Relaxed structures from a DFT study of Nb on Al's site in In3AlAs4 (P-43m)

They can include metastable forms and reference structures, such as a clean host or a free molecule. Learned potentials proposed many of the starting structures, and made any amorphous part.

A periodic cell (Al5As24In18Nb, net moment 2 μB), relaxed in HSE06:
48
Lattice="-5.9727 -5.9727 5.9727 -5.9727 5.9727 5.9727 -5.9727 0 -11.9455" pbc="T T T"
As -7.387 1.422 -7.419
In -8.934 -2.957 -5.975
Al -5.963 0.002 -5.984
In -8.937 2.958 -5.977
As -4.551 1.443 -4.559
As -10.468 -4.488 -4.493
As -7.386 -1.412 -4.541
As -10.513 1.429 -4.541
In -5.969 -2.981 -2.986
In -11.941 -2.95 -2.965
In -14.909 0.001 -3.006
In -8.957 0.003 -2.99
In -3.012 0.001 -3.013
In -11.94 2.963 -2.962
As -10.51 -1.405 -1.413
As -4.541 -1.431 -1.432
As -13.381 1.421 -1.415
As -7.4 1.436 -1.439
As -10.507 4.542 -1.431
In -8.96 -2.981 -0.004
Al -11.95 0.006 0.018
Al -5.971 0.007 -0.018
Nb -0.007 0.007 0.005
In -8.96 2.979 -0.003
As -13.378 -1.433 1.431
As -7.409 -1.407 1.409
As -10.518 1.435 1.436
As -4.539 1.421 1.414
As -7.413 4.539 1.428
In -11.947 -2.981 2.983
In -5.978 -2.95 2.959
In -14.907 0.002 3.007
In -8.961 0.002 2.986
In -3.011 0 3.006
In -5.977 2.966 2.961
As -7.451 -4.489 4.489
As -10.534 -1.41 4.538
As -7.405 1.429 4.538
As -4.501 4.496 4.5
As -4.554 -1.428 4.554
As -13.367 1.442 4.554
In -8.986 -2.959 5.968
Al -11.958 0.001 5.983
Al -5.975 0.008 5.973
In -8.984 2.954 5.972
As -7.396 -1.428 7.391
As -10.534 1.42 7.418
As -7.454 4.486 7.451

A periodic cell (Al5As24In18Nb, charge -2, net moment 4 μB), relaxed in HSE06:
48
Lattice="-5.9727 -5.9727 5.9727 -5.9727 5.9727 5.9727 -5.9727 0 -11.9455" pbc="T T T"
As -7.476 -1.472 -10.434
As -7.413 1.41 -7.441
Al -5.971 0.016 -6.018
In -8.944 2.998 -6.022
In -8.957 -3.009 -5.938
As -13.334 -1.476 -4.58
As -7.388 -1.396 -4.561
As -10.523 1.465 -4.557
As -4.569 1.467 -4.601
As -10.445 -4.557 -4.482
In -11.897 -3.01 -2.988
In -5.985 -2.957 -2.979
In -14.876 -0.068 -3.011
In -8.97 0.026 -3.017
In -3.024 0.028 -3.044
In -11.99 2.974 -2.959
As -16.435 -1.434 -1.481
As -7.399 1.446 -1.457
As -10.52 -1.387 -1.427
As -4.534 -1.419 -1.442
As -13.385 1.393 -1.403
As -10.505 4.534 -1.44
In -8.957 -2.93 0
Al -11.954 0.003 0.031
Al -5.968 0.017 -0.029
Nb -0.036 -0.008 0.006
In -8.965 2.978 -0.005
As -13.383 -1.431 1.443
As -7.397 -1.376 1.42
As -4.534 1.41 1.409
As -7.414 4.524 1.433
As -10.524 1.445 1.453
In -11.931 -2.963 2.978
In -6.005 -2.995 2.969
In -3.04 -0.056 3.011
In -14.886 0.033 3.035
In -8.947 0.031 3.009
In -5.925 2.99 2.976
As -7.473 -4.53 4.451
As -4.578 -1.471 4.576
As -10.531 -1.392 4.554
As -13.346 1.47 4.601
As -7.397 1.465 4.557
In -8.963 -3.001 5.927
Al -11.95 0.015 6.017
Al -5.974 -0.009 5.972
In -8.987 2.991 6.017
As -10.504 1.401 7.441

A periodic cell (Al5As24In18Nb, charge -4), relaxed in HSE06:
48
Lattice="-5.9727 -5.9727 5.9727 -5.9727 5.9727 5.9727 -5.9727 0 -11.9455" pbc="T T T"
As -7.173 -1.249 -10.539
In -8.891 -0.059 -8.982
As -7.425 1.343 -7.292
In -9.492 -3.457 -6.482
Al -11.928 0.085 -5.952
In -8.951 3.012 -6.024
Al -5.958 -0.043 -5.83
Nb -11.283 -5.285 -5.277
As -7.52 -1.554 -4.709
As -4.419 1.416 -4.51
As -10.46 1.461 -4.498
As -9.856 -3.834 -3.86
In -12.464 -3.437 -3.456
In -6.138 -2.967 -2.967
In -8.977 -0.167 -3.006
In -5.926 2.938 -2.988
In -11.985 2.995 -2.979
In -14.952 -0.036 -2.928
In -2.858 0.052 -2.845
As -10.718 -1.555 -1.579
As -7.41 1.391 -1.45
As -4.545 -1.43 -1.418
As -13.298 1.379 -1.438
As -10.535 4.457 -1.304
As -16.511 -1.228 -1.208
In -9.006 -3.005 -0.199
Al -11.837 -0.027 -0.011
Al -5.933 0.047 0.028
In -8.883 2.977 0.06
As -7.478 -1.408 1.336
As -13.258 -1.498 1.398
As -10.517 1.485 1.492
As -4.48 1.502 1.458
As -7.322 4.582 1.478
In -15.365 -0.447 2.562
In -6.116 -2.957 2.96
In -8.947 0.028 2.996
In -5.837 3.11 3.108
As -4.652 -1.321 4.436
As -13.492 1.253 4.422
As -10.553 -1.381 4.543
As -7.386 1.51 4.557
As -7.193 -4.57 4.722
In -8.931 -2.974 5.848
Al -11.952 0.127 5.976
In -8.861 3.125 6.078
As -7.499 -1.312 7.31
As -10.484 1.509 7.45

A periodic cell (Al5As24In18Nb, charge -3, net moment 3 μB), relaxed in HSE06:
48
Lattice="-5.9727 -5.9727 5.9727 -5.9727 5.9727 5.9727 -5.9727 0 -11.9455" pbc="T T T"
As -7.335 -1.352 -10.562
In -8.9 -0.018 -8.974
As -7.409 1.435 -7.358
In -9.725 -3.728 -6.597
Al -11.924 0.028 -5.976
In -9.009 3 -5.993
Al -6.046 -0.028 -5.871
Nb -11.669 -5.654 -5.814
As -7.596 -1.582 -4.766
As -13.309 -1.5 -4.606
As -4.543 1.449 -4.566
As -10.526 1.455 -4.503
As -10.191 -4.335 -4.08
In -6.089 -2.841 -3.053
In -8.884 -0.061 -3.089
In -14.793 -0.085 -2.983
In -2.975 0.03 -3.002
In -11.997 3.039 -2.981
In -11.94 -2.941 -2.866
As -7.408 1.449 -1.471
As -16.467 -1.372 -1.442
As -4.545 -1.421 -1.448
As -10.499 -1.321 -1.386
As -13.307 1.427 -1.4
As -10.545 4.519 -1.34
In -8.975 -2.966 -0.037
Al -5.952 0.047 -0.047
In -8.964 2.954 0.026
Al -11.931 0.044 0.079
As -7.441 -1.339 1.359
As -4.507 1.427 1.404
As -7.38 4.522 1.443
As -13.392 -1.421 1.464
As -10.533 1.48 1.527
In -6.036 -2.888 2.937
In -11.918 -2.956 2.981
In -8.936 0.042 3.026
In -5.887 2.994 3.007
In -14.826 -0.062 3.214
As -7.356 -4.542 4.457
As -4.558 -1.349 4.5
As -10.501 -1.399 4.573
As -13.253 1.48 4.636
As -7.396 1.489 4.577
In -8.922 -3.041 5.89
In -8.965 3.033 6.046
Al -11.881 0.037 6.072
As -10.457 1.434 7.506

A periodic cell (Al5As24In18Nb, charge -1, net moment 3 μB), relaxed in HSE06:
48
Lattice="-5.9727 -5.9727 5.9727 -5.9727 5.9727 5.9727 -5.9727 0 -11.9455" pbc="T T T"
As -10.545 -1.439 -7.367
As -7.375 1.418 -7.438
In -8.94 -2.972 -5.955
Al -5.949 0.015 -5.993
In -8.921 2.969 -6.014
Nb -11.978 5.831 -5.931
As -10.482 -4.528 -4.554
As -7.383 -1.39 -4.552
As -10.514 1.46 -4.553
As -4.537 1.456 -4.558
In -11.906 -2.987 -3.011
In -5.979 -2.961 -2.988
In -14.87 -0.013 -3.033
In -8.965 0.021 -3.002
In -2.996 0.037 -2.985
In -11.963 2.974 -2.959
As -16.382 -1.455 -1.516
As -10.517 -1.402 -1.431
As -4.543 -1.423 -1.433
As -13.378 1.417 -1.41
As -7.4 1.447 -1.448
As -10.496 4.548 -1.445
In -8.956 -2.951 -0.006
Al -11.946 0.006 0.018
Al -5.976 0.013 -0.016
In -8.962 2.987 -0.004
As -13.378 -1.433 1.432
As -7.4 -1.402 1.423
As -10.518 1.444 1.443
As -4.544 1.432 1.409
As -7.427 4.542 1.441
As -1.587 -1.515 1.557
In -11.935 -2.964 2.982
In -5.998 -2.982 2.997
In -14.919 0.034 2.978
In -8.951 0.019 2.994
In -3.056 0.004 3.031
In -5.947 2.994 2.971
As -7.409 -4.536 4.535
As -10.527 -1.398 4.547
As -7.403 1.46 4.545
As -13.375 1.452 4.55
In -8.962 -2.984 5.938
Al -11.972 0.003 5.989
Al -5.976 0.008 5.973
In -9.018 2.949 5.995
As -7.373 -1.446 7.364
As -10.548 1.402 7.435

A periodic cell (Al5As24In18Nb, charge +2), relaxed in DD-RSH-CAM:
48
Lattice="-5.9727 -5.9727 5.9727 -5.9727 5.9727 5.9727 -5.9727 0 -11.9455" pbc="T T T"
As -10.517 -1.435 -7.396
As -7.393 1.426 -7.402
In -8.912 -2.952 -6.004
Al -5.973 0 -5.957
In -8.93 2.957 -5.928
As -10.508 -4.526 -4.528
As -7.392 -1.428 -4.531
As -10.514 1.417 -4.546
As -4.555 1.446 -4.546
As -13.366 4.538 -4.544
In -8.946 0.001 -2.984
In -3.039 -0.038 -3.025
In -5.986 2.988 -2.987
In -11.978 -2.939 -2.946
In -11.881 2.958 -2.948
As -10.496 -1.422 -1.427
As -4.559 -1.419 -1.416
As -13.37 1.423 -1.428
As -7.405 1.437 -1.432
As -10.514 4.56 -1.415
In -8.961 -2.998 -0.002
Al -11.923 0.004 -0.001
Al -6 0.002 0
In -8.959 2.978 -0.001
As -13.363 -1.417 1.415
As -7.424 -1.426 1.425
As -10.513 1.435 1.429
As -4.554 1.423 1.425
As -7.407 4.561 1.415
In -5.941 -2.941 2.943
In -6.036 2.961 2.945
In -14.886 -0.037 3.023
In -8.972 0 2.981
In -3.02 0.041 3.019
In -11.934 2.984 2.983
As -7.41 -4.53 4.527
As -10.529 -1.425 4.53
As -13.365 1.446 4.544
As -7.402 1.417 4.541
As -4.56 4.55 4.545
In -8.991 2.953 5.922
Nb -5.978 -5.955 5.978
In -9.01 -2.953 5.999
Al -11.947 0.002 5.958
Al -5.971 0.005 5.969
As -7.4 -1.432 7.389
As -10.526 1.423 7.404
In -8.921 0.039 8.919

A periodic cell (Al5As24In18Nb, charge +1, net moment 1 μB), relaxed in DD-RSH-CAM with forces of up to 0.11 eV/Å left:
48
Lattice="-5.9727 -5.9727 5.9727 -5.9727 5.9727 5.9727 -5.9727 0 -11.9455" pbc="T T T"
As -10.515 -1.431 -7.401
As -7.385 1.423 -7.414
In -8.918 -2.951 -5.99
Al -5.963 0.005 -5.97
In -8.934 2.952 -5.955
As -10.492 -4.485 -4.513
As -7.387 -1.414 -4.539
As -10.508 1.417 -4.541
As -4.548 1.448 -4.546
As -13.384 4.482 -4.523
In -5.967 -2.981 -2.992
In -11.955 -2.94 -2.95
In -8.947 0.001 -2.981
In -3.021 -0.019 -3.012
In -11.911 2.949 -2.953
As -10.503 -1.409 -1.414
As -4.548 -1.428 -1.423
As -13.38 1.416 -1.419
As -7.402 1.442 -1.435
As -10.512 4.551 -1.427
In -8.96 -2.987 -0.003
Al -11.937 0.006 0.012
Al -5.985 0.006 -0.013
In -8.959 2.987 -0.002
As -13.374 -1.428 1.422
As -7.416 -1.412 1.412
As -10.515 1.441 1.431
As -4.543 1.419 1.417
As -7.409 4.55 1.426
In -5.962 -2.941 2.947
In -11.953 -2.979 2.986
In -14.901 -0.018 3.009
In -8.97 0.001 2.978
In -3.004 0.017 3.002
In -6.006 2.955 2.952
As -7.426 -4.486 4.51
As -10.533 -1.412 4.535
As -13.37 1.448 4.542
As -7.409 1.417 4.537
As -4.545 4.495 4.529
In -8.99 2.947 5.95
Nb -5.98 -5.956 5.98
In -9.003 -2.952 5.984
Al -11.958 0.004 5.97
Al -5.973 0.005 5.971
As -7.403 -1.43 7.397
As -10.535 1.418 7.415
In -8.939 0.015 8.937

A periodic cell (Al5As24In18Nb, net moment 2 μB), relaxed in DD-RSH-CAM:
48
Lattice="-5.9727 -5.9727 5.9727 -5.9727 5.9727 5.9727 -5.9727 0 -11.9455" pbc="T T T"
As -7.387 1.422 -7.419
In -8.934 -2.957 -5.975
Al -5.963 0.002 -5.984
In -8.937 2.958 -5.977
As -4.551 1.443 -4.559
As -10.468 -4.488 -4.493
As -7.386 -1.412 -4.541
As -10.513 1.429 -4.541
In -5.969 -2.981 -2.986
In -11.941 -2.95 -2.965
In -14.909 0.001 -3.006
In -8.957 0.003 -2.99
In -3.012 0.001 -3.013
In -11.94 2.963 -2.962
As -10.51 -1.405 -1.413
As -4.541 -1.431 -1.432
As -13.381 1.421 -1.415
As -7.4 1.436 -1.439
As -10.507 4.542 -1.431
In -8.96 -2.981 -0.004
Al -11.95 0.006 0.018
Al -5.971 0.007 -0.018
Nb -0.007 0.007 0.005
In -8.96 2.979 -0.003
As -13.378 -1.433 1.431
As -7.409 -1.407 1.409
As -10.518 1.435 1.436
As -4.539 1.421 1.414
As -7.413 4.539 1.428
In -11.947 -2.981 2.983
In -5.978 -2.95 2.959
In -14.907 0.002 3.007
In -8.961 0.002 2.986
In -3.011 0 3.006
In -5.977 2.966 2.961
As -7.451 -4.489 4.489
As -10.534 -1.41 4.538
As -7.405 1.429 4.538
As -4.501 4.496 4.5
As -4.554 -1.428 4.554
As -13.367 1.442 4.554
In -8.986 -2.959 5.968
Al -11.958 0.001 5.983
Al -5.975 0.008 5.973
In -8.984 2.954 5.972
As -7.396 -1.428 7.391
As -10.534 1.42 7.418
As -7.454 4.486 7.451

A periodic cell (Al5As24In18Nb, charge -2, net moment 4 μB), relaxed in DD-RSH-CAM:
48
Lattice="-5.9727 -5.9727 5.9727 -5.9727 5.9727 5.9727 -5.9727 0 -11.9455" pbc="T T T"
As -7.474 -1.471 -10.435
As -7.413 1.407 -7.439
Al -5.972 0.017 -6.019
In -8.945 2.999 -6.021
In -8.957 -3.01 -5.939
As -13.33 -1.475 -4.583
As -7.387 -1.394 -4.565
As -10.526 1.463 -4.561
As -4.572 1.464 -4.604
As -10.448 -4.559 -4.484
In -11.898 -3.01 -2.987
In -5.987 -2.957 -2.98
In -14.874 -0.07 -3.012
In -8.971 0.027 -3.017
In -3.024 0.028 -3.045
In -11.987 2.976 -2.959
As -7.396 1.443 -1.454
As -10.523 -1.384 -1.426
As -4.537 -1.416 -1.44
As -13.382 1.391 -1.402
As -10.507 4.537 -1.437
In -8.957 -2.929 0.001
Al -11.955 0.003 0.031
Al -5.968 0.018 -0.029
Nb -0.037 -0.009 0.008
In -8.965 2.976 -0.005
As -13.38 -1.429 1.441
As -7.394 -1.373 1.418
As -4.538 1.408 1.408
As -7.412 4.526 1.429
As -10.528 1.442 1.45
In -11.929 -2.963 2.979
In -6.003 -2.995 2.968
In -3.042 -0.057 3.012
In -14.885 0.033 3.035
In -8.946 0.032 3.01
In -5.927 2.991 2.976
As -7.469 -4.533 4.454
As -4.582 -1.469 4.58
As -10.532 -1.389 4.558
As -13.343 1.467 4.605
As -7.394 1.464 4.561
In -8.963 -3.002 5.929
Al -11.949 0.015 6.019
Al -5.974 -0.008 5.972
In -8.987 2.993 6.015
As -10.504 1.397 7.439
As -10.465 -1.431 10.466

A periodic cell (Al5As24In18Nb, charge -4), relaxed in DD-RSH-CAM:
48
Lattice="-5.9727 -5.9727 5.9727 -5.9727 5.9727 5.9727 -5.9727 0 -11.9455" pbc="T T T"
As -7.161 -1.239 -10.555
In -8.884 -0.061 -8.986
As -7.422 1.34 -7.285
In -9.486 -3.449 -6.482
Al -11.926 0.088 -5.95
In -8.955 3.018 -6.029
Al -5.958 -0.045 -5.827
Nb -11.28 -5.28 -5.272
As -7.526 -1.56 -4.723
As -4.417 1.411 -4.512
As -10.459 1.462 -4.498
As -9.854 -3.829 -3.856
In -12.466 -3.429 -3.448
In -6.145 -2.968 -2.97
In -8.979 -0.175 -3.008
In -5.926 2.935 -2.987
In -11.988 3 -2.983
In -14.956 -0.038 -2.923
In -2.854 0.051 -2.84
As -10.732 -1.559 -1.584
As -4.552 -1.432 -1.419
As -13.292 1.377 -1.435
As -7.411 1.383 -1.45
As -10.537 4.459 -1.299
As -16.527 -1.216 -1.195
In -9.009 -3.007 -0.207
Al -11.834 -0.028 -0.012
Al -5.931 0.046 0.028
In -8.88 2.976 0.061
As -7.479 -1.408 1.328
As -13.253 -1.496 1.395
As -10.521 1.484 1.491
As -4.48 1.5 1.456
As -7.317 4.585 1.477
In -15.358 -0.446 2.569
In -6.121 -2.96 2.961
In -8.946 0.027 2.997
In -5.833 3.113 3.111
As -4.655 -1.315 4.435
As -13.496 1.242 4.418
As -10.556 -1.379 4.547
As -7.384 1.51 4.56
As -7.18 -4.583 4.732
In -8.926 -2.978 5.843
Al -11.954 0.129 5.976
In -8.86 3.128 6.08
As -7.499 -1.305 7.307
As -10.486 1.507 7.449

A periodic cell (Al5As24In18Nb, charge -3, net moment 3 μB), relaxed in DD-RSH-CAM:
48
Lattice="-5.9727 -5.9727 5.9727 -5.9727 5.9727 5.9727 -5.9727 0 -11.9455" pbc="T T T"
As -7.336 -1.353 -10.568
In -8.897 -0.015 -8.975
As -7.405 1.433 -7.353
In -9.72 -3.722 -6.599
Al -11.924 0.031 -5.974
In -9.012 3 -5.994
Al -6.054 -0.034 -5.867
Nb -11.668 -5.656 -5.8
As -7.612 -1.596 -4.79
As -4.546 1.442 -4.571
As -10.527 1.453 -4.501
As -10.183 -4.331 -4.081
In -6.1 -2.835 -3.06
In -8.88 -0.069 -3.095
In -14.788 -0.085 -2.979
In -2.974 0.029 -3.001
In -11.996 3.042 -2.981
In -11.941 -2.938 -2.866
As -7.407 1.446 -1.473
As -16.473 -1.364 -1.438
As -4.551 -1.42 -1.45
As -10.501 -1.314 -1.384
As -13.299 1.43 -1.393
As -10.549 4.524 -1.335
In -8.976 -2.968 -0.04
Al -5.952 0.048 -0.049
In -8.965 2.952 0.025
Al -11.928 0.046 0.083
As -7.44 -1.337 1.354
As -4.51 1.424 1.402
As -7.377 4.523 1.439
As -13.391 -1.42 1.457
As -10.537 1.482 1.53
In -6.036 -2.884 2.939
In -11.917 -2.956 2.979
In -8.935 0.041 3.027
In -5.886 2.994 3.008
In -14.822 -0.065 3.216
As -7.346 -4.55 4.461
As -4.557 -1.34 4.505
As -10.504 -1.397 4.577
As -13.245 1.478 4.638
As -7.394 1.488 4.581
In -8.92 -3.045 5.887
In -8.971 3.031 6.045
Al -11.878 0.038 6.075
As -7.334 -1.499 7.334
As -10.458 1.431 7.512

A periodic cell (Al5As24In18Nb, charge -1, net moment 3 μB), relaxed in DD-RSH-CAM:
48
Lattice="-5.9727 -5.9727 5.9727 -5.9727 5.9727 5.9727 -5.9727 0 -11.9455" pbc="T T T"
As -10.547 -1.437 -7.364
As -7.372 1.415 -7.436
In -8.939 -2.971 -5.956
Al -5.947 0.015 -5.993
In -8.921 2.97 -6.015
Nb -11.98 5.827 -5.928
As -10.485 -4.53 -4.559
As -7.38 -1.387 -4.555
As -10.516 1.458 -4.556
As -4.539 1.454 -4.561
In -11.906 -2.988 -3.012
In -5.98 -2.962 -2.989
In -14.868 -0.013 -3.033
In -8.966 0.021 -3.003
In -2.995 0.039 -2.983
In -11.962 2.974 -2.959
As -16.384 -1.45 -1.514
As -10.522 -1.4 -1.429
As -4.546 -1.421 -1.431
As -13.374 1.415 -1.407
As -7.398 1.444 -1.447
As -10.498 4.551 -1.443
In -8.956 -2.951 -0.007
Al -11.947 0.005 0.018
Al -5.976 0.013 -0.017
In -8.962 2.986 -0.004
As -13.376 -1.43 1.43
As -7.395 -1.4 1.421
As -10.521 1.44 1.441
As -4.548 1.431 1.406
As -7.426 4.544 1.439
As -1.588 -1.515 1.556
In -11.934 -2.964 2.982
In -5.997 -2.982 2.997
In -14.92 0.036 2.977
In -8.95 0.018 2.995
In -3.058 0.005 3.032
In -5.947 2.996 2.972
As -7.405 -4.538 4.538
As -7.399 1.458 4.547
As -10.53 -1.395 4.551
As -13.372 1.449 4.553
In -8.962 -2.985 5.937
Al -11.974 0.003 5.99
Al -5.976 0.009 5.973
In -9.019 2.948 5.994
As -7.37 -1.444 7.361
As -10.551 1.398 7.433
